DFT results

triclinic Li2MgHfNb2W3O18 (space group No. 1)
functional: DFT (r2SCAN)
maximum thickness-shear electromechanical coupling coefficient k²: 43.8 %
maximum e31,f: 3.73 C/m2
maximum energy harvesting figure of merit e31,f²/ε: 37.7 GPa

monoclinic RbKBa2Ti2Nb2O12 (space group No. 6)
functional: DFT (r2SCAN)
maximum thickness-shear electromechanical coupling coefficient k²: 92.9 %

BN (space group F-43m)
functional: DFT-LDA
maximum thickness-shear electromechanical coupling coefficient k²: 1.8 %
maximum e31,f: 0.72 C/m2
maximum energy harvesting figure of merit e31,f²/ε: 8.7 GPa
thin-film sensor figure of merit (FOM) under substrate clamping: 12.1 GV/m

Zr3SiO8 (space group I-42m)
functional: DFT (r2SCAN)
maximum thickness-shear electromechanical coupling coefficient k²: 85.5 %